First-principles data

* In2Ga2N3As (R3m): DFT (r2SCAN) a-axis lattice constant 3.555 Å, length of lattice vector c 35.25 Å
* Al5NiRh6 (Cmmm), indium incorporated on the aluminum sublattice (site 1 of 3), on 1 of 15 sublattice sites: DFT-PBEsol a-axis lattice constant 4.217 Å, unit-cell edge length b 12.64 Å, length of lattice vector c 5.916 Å, mean distance between the dopant and its 8 nearest neighbours 2.650 Å, change in cell volume per atom 1.420 %
* HgMg3Se4 (P-43m), sulfur incorporated on the selenium sublattice, on 1 of 16 sublattice sites: DFT (r2SCAN) a-axis lattice constant 5.985 Å, mean distance between the dopant and its 4 nearest neighbours 2.502 Å, change in cell volume per atom -0.882 %
* Co7Cu4Ni (P3m1), platinum incorporated on the cobalt sublattice (site 5 of 7), doped with 14.3% platinum: DFT-PBEsol a-axis lattice constant 2.528 Å, length of lattice vector c 24.46 Å, mean distance between the dopant and its 12 nearest neighbours 2.584 Å, change in cell volume per atom 5.615 %
* Cu6TaVTe8 (P-4m2): DFT-PBEsol a-axis lattice constant 8.243 Å, length of lattice vector c 5.827 Å
* ZrTi2Sn2S10 (P3m1), Br substituting for S (site 6 of 10), 1 in 30: r2SCAN+D3(BJ) a-axis lattice constant 3.580 Å, length of lattice vector c 29.17 Å, mean distance between the dopant and its 3 nearest neighbours 2.821 Å, change in cell volume per atom 0.675 %
* Ba2NiO6Sb (I4/mmm), strontium incorporated on the barium sublattice, on 1 of 6 sublattice sites: DFT (r2SCAN) a-axis lattice constant 5.650 Å, length of lattice vector c 7.985 Å, mean distance between the dopant and its 12 nearest neighbours 2.787 Å, change in cell volume per atom -1.244 %
* Au2CuAlTe4 (I-42m), Ag substituting for Cu, 1 in 4: DFT (r2SCAN) a-axis lattice constant 6.059 Å, length of lattice vector c 12.63 Å, mean distance between the dopant and its 4 nearest neighbours 2.721 Å, change in cell volume per atom 1.417 %
* Ca3Pd2 (R-3), lanthanum incorporated on the calcium sublattice (14-fold site), on 1 of 18 sublattice sites: DFT (r2SCAN) a-axis lattice constant 8.936 Å, length of lattice vector c 16.94 Å, mean distance between the dopant and its 14 nearest neighbours 3.338 Å, change in cell volume per atom 0.636 %
* C7Hf2Ta2V3 (R3m), nitrogen incorporated on the carbon sublattice (site 5 of 7), doped with 4.76% nitrogen: DFT (r2SCAN) a-axis lattice constant 3.112 Å, length of lattice vector c 52.85 Å, mean distance between the dopant and its 6 nearest neighbours 2.267 Å, change in cell volume per atom 0.019 %
* GeSi3 (Pm), arsenic incorporated on the germanium sublattice (next to 4 Si), on 1 of 8 sublattice sites: DFT (r2SCAN) a-axis lattice constant 6.733 Å, unit-cell edge length b 3.869 Å, length of lattice vector c 12.74 Å, mean distance between the dopant and its 4 nearest neighbours 2.441 Å, change in cell volume per atom 0.010 %
* Al2CdIn5Sb8 (I-4), dopants far apart: DFT (r2SCAN) a-axis lattice constant 9.077 Å, length of lattice vector c 26.00 Å, minimum Cd–Cd separation 7.927 Å
* RhSiTa (Pnma), silver incorporated on the rhodium sublattice, doped with 25% silver: DFT (r2SCAN) a-axis lattice constant 6.418 Å, unit-cell edge length b 3.750 Å, length of lattice vector c 7.390 Å, mean distance between the dopant and its 4 nearest neighbours 2.493 Å, change in cell volume per atom 2.079 %
* CNb10Si6 (P-31m): DFT (r2SCAN) a-axis lattice constant 7.566 Å, length of lattice vector c 5.248 Å
* hexagonal WC (P-6m2), Si substituting for C, 25% Si: DFT (r2SCAN) a-axis lattice constant 3.012 Å, length of lattice vector c 2.958 Å, mean distance between the dopant and its 6 nearest neighbours 2.351 Å, change in cell volume per atom 12.06 %
* SrAg2GeS3Se (P1), P substituting for S (site 3 of 3), 1 in 12: DFT (r2SCAN) a-axis lattice constant 6.185 Å, unit-cell edge length b 6.237 Å, length of lattice vector c 6.277 Å, mean distance between the dopant and its 3 nearest neighbours 2.382 Å, change in cell volume per atom -0.691 %
* selenium dioxide (SeO2) (P2_12_12_1), chlorine incorporated on the oxygen sublattice (1-fold site), on 1 of 16 sublattice sites: HSE06+D3 a-axis lattice constant 4.375 Å, unit-cell edge length b 5.746 Å, length of lattice vector c 8.239 Å, average distance from the dopant site to its nearest neighbor 2.239 Å, change in cell volume per atom 12.10 %
* Rb2Cu2TiS4 (P42/mcm), Zn substituting for Cu, 1 in 8: DFT (r2SCAN) a-axis lattice constant 5.601 Å, length of lattice vector c 13.34 Å, mean distance between the dopant and its 4 nearest neighbours 2.381 Å, change in cell volume per atom 0.747 %
* Mg3TiNi4 (P4/mmm), Fe substituting for Ni (9-fold site), 1 in 16: DFT (r2SCAN) a-axis lattice constant 2.956 Å, length of lattice vector c 12.53 Å, mean distance between the dopant and its 9 nearest neighbours 2.609 Å, change in cell volume per atom -0.624 %
* B1 scandium nitride: DFT (r2SCAN) a-axis lattice constant 13.49 Å [expt.: a = 4.505 Å (NaCl type)]
* B11 TiAg (P4/nmm), Y substituting for Ti, 1 in 16: DFT (r2SCAN) a-axis lattice constant 2.924 Å, length of lattice vector c 8.224 Å, mean distance between the dopant and its 12 nearest neighbours 2.989 Å, change in cell volume per atom 2.512 %
* MgPb4Se5 (C2/m): hybrid DFT (HSE06) a-axis lattice constant 7.376 Å, unit-cell edge length b 4.258 Å, length of lattice vector c 17.73 Å
* Hf2Te6Ti (R-3): r2SCAN+D3(BJ) a-axis lattice constant 6.772 Å, length of lattice vector c 20.12 Å, crystallographic density D_x 7.297 g cm⁻³, average nearest-neighbor distance 2.814 Å, mean layer spacing 6.707 Å
* K2Na2O4Th (C2/m): DFT (r2SCAN) a-axis lattice constant 12.64 Å, unit-cell edge length b 3.724 Å, length of lattice vector c 8.879 Å
* HgMg2S4Zn (I-42m): hybrid DFT (HSE06) a-axis lattice constant 5.693 Å, length of lattice vector c 11.20 Å, crystallographic density D_x 4.052 g cm⁻³, average nearest-neighbor distance 2.405 Å, shortest interatomic contact 2.357 Å
* In6Pt7RhSc2 (Pm): DFT (r2SCAN) (remark: doubtful: the cells may differ in a second way, such as a distortion that only some of them made, so their differences needn't come from the stated change) a-axis lattice constant 8.004 Å, unit-cell edge length b 4.624 Å, length of lattice vector c 8.026 Å, lattice angle β of the conventional cell 109.2 °
* Al5NbRh4 (P4/mmm), titanium incorporated on the niobium sublattice, on 1 of 4 sublattice sites: DFT (r2SCAN) a-axis lattice constant 2.957 Å, length of lattice vector c 15.86 Å, mean distance between the dopant and its 12 nearest neighbours 2.881 Å, change in cell volume per atom -0.191 %
* BaPd2SbSn (P-1), strontium incorporated on the barium sublattice, on 1 of 6 sublattice sites: DFT-PBEsol a-axis lattice constant 4.653 Å, unit-cell edge length b 4.653 Å, length of lattice vector c 10.81 Å, mean distance between the dopant and its 18 nearest neighbours 3.601 Å, change in cell volume per atom -0.708 %
* Ga2SiS (I-42d), Sb substituting for Si, 6.25% Sb: DFT (r2SCAN) a-axis lattice constant 5.558 Å, length of lattice vector c 11.29 Å, mean distance between the dopant and its 4 nearest neighbours 2.601 Å, change in cell volume per atom 1.283 %
* Ga3B2P5 (R3m), Si substituting for Ga (site 3 of 3), 1 in 9: DFT (r2SCAN) a-axis lattice constant 3.587 Å, length of lattice vector c 44.58 Å, mean distance between the dopant and its 4 nearest neighbours 2.236 Å, change in cell volume per atom -1.043 %
* BaFeO3 (Pm-3m), Co substituting for Fe, 25% Co: DFT-PBEsol a-axis lattice constant 3.879 Å, mean distance between the dopant and its 6 nearest neighbours 1.976 Å, change in cell volume per atom -0.386 %
* Nb6S8Sn (P-3), iodine incorporated on the sulfur sublattice (6-fold site), on 1 of 16 sublattice sites: DFT-PBEsol a-axis lattice constant 9.592 Å, length of lattice vector c 3.397 Å, mean distance between the dopant and its 6 nearest neighbours 2.759 Å, change in cell volume per atom 3.881 %